First-principles data

* Mg6SiO8 (space group Fm-3m): DFT-r2SCAN depth of the self-trapped hole's level 2.43 eV, hole self-trapping energy 0.828 eV
* Al10Si2O19 (space group Pm): DFT-r2SCAN depth of the self-trapped hole's level 2.84 eV, hole self-trapping energy 1.224 eV
* Na2MgSiO4 (space group Pc): DFT-r2SCAN depth of the self-trapped hole's level 2.20 eV, hole self-trapping energy 0.84 eV
* Sr2SnS4 (space group Ama2): DFT-r2SCAN depth of the self-trapped hole's level 1.06 eV, hole self-trapping energy 0.29 eV
* zinc aluminate spinel: DFT-r2SCAN depth of the self-trapped hole's level 1.00 eV, hole self-trapping energy 0.23 eV
* Zr3GeO8 (space group I-42m): DFT-r2SCAN depth of the self-trapped hole's level 1.36 eV, hole self-trapping energy 0.425 eV
* Ga2MoO6 (space group P42/mnm): r2SCAN+rVV10 depth of the self-trapped hole's level 1.31 eV, hole self-trapping energy 0.30 eV
* wakefieldite (yttrium orthovanadate): DFT-r2SCAN depth of the self-trapped hole's level 0.81 eV, hole self-trapping energy 0.335 eV
* LiZnBO3 (space group Cc): DFT-r2SCAN depth of the self-trapped hole's level 1.65 eV, hole self-trapping energy 0.65 eV
* zirconium molybdate (ZrMo2O8) (space group C2/c): DFT-r2SCAN depth of the self-trapped hole's level 1.63 eV, hole self-trapping energy 0.53 eV
* Pb2Y2O7 (space group Fd-3m): DFT-r2SCAN depth of the self-trapped hole's level 0.57 eV, hole self-trapping energy 0.13 eV, depth of the level of a hole self-trapped on O 0.57 eV
* La2B4O9 (space group P-1): DFT-r2SCAN depth of the self-trapped hole's level 2.21 eV, hole self-trapping energy 0.913 eV
* grossular garnet Ca3Al2Si3O12: DFT-r2SCAN depth of the self-trapped hole's level 2.03 eV, hole self-trapping energy 0.77 eV
* forsterite (Mg2SiO4) (space group Pnma): DFT-r2SCAN depth of the self-trapped hole's level 2.14 eV, hole self-trapping energy 0.74 eV, depth of the level of a hole self-trapped on O 2.14 eV
* potassium strontium vanadate (KSrVO4) (space group Pnma): DFT-r2SCAN depth of the self-trapped hole's level 2.25 eV, hole self-trapping energy 0.76 eV, depth of the level of a hole self-trapped on O 2.25 eV
* sodium tellurite (Na2TeO3) (space group P21/c): DFT-r2SCAN depth of the self-trapped hole's level 1.39 eV, hole self-trapping energy 0.322 eV